Simulation summary

MACE-MPA-0 (machine-learned potential) run on TiPtSi (Pnma, #62), +1.2% biaxial strain in the (100) plane finished: E(ε) − E(0) = 4.418 meV atom⁻¹, mean biaxial stress (tension positive) = 3.869 GPa
DFT (PBEsol) run on Y2HfGeO7 (Cm), -0.8% uniaxial strain along [010] finished: E(ε) − E(0) = 0.209 meV atom⁻¹, σ (uniaxial, tension positive) = -0.429 GPa
r2SCAN meta-GGA run on PtNi3Ge4 (Pmc21), +4.5% uniaxial strain along [100] (remark: doubtful) finished: E(ε) − E(0) = 9.807 meV atom⁻¹
MACE-MPA-0+D3(BJ) (machine-learned potential) run on Sn2S3Se (Cm, #8), -1.5% biaxial strain in the (100) plane finished: E(ε) − E(0) = 5.615 meV atom⁻¹, mean biaxial stress (tension positive) = -2.694 GPa
PET-OMat-S (machine-learned potential) run on Ti2SiGe (P21/m), +1% biaxial strain in the (001) plane finished: E(ε) − E(0) = 2.177 meV atom⁻¹, mean biaxial stress (tension positive) = 2.233 GPa
rigid-ion Morse (force field) run on Ba2ZrTiO6 (P4/mmm, #123), +2.4% uniaxial strain along [001], other dimensions held finished: E(ε) − E(0) = 6.965 meV atom⁻¹, σ (uniaxial, tension positive) = 6.415 GPa
DFT (PBEsol) run on ferroelectric LiTaO3, -2.4% biaxial strain in the (11-20) plane finished: E(ε) − E(0) = 12.11 meV atom⁻¹, mean biaxial stress (tension positive) = -7.793 GPa
SevenNet-0+D3(BJ) (machine-learned potential) run on GaAlWO6 (P-421m, #113), +1% biaxial strain in the (001) plane, other dimensions held finished: E(ε) − E(0) = 2.765 meV atom⁻¹, mean biaxial stress (tension positive) = 4.188 GPa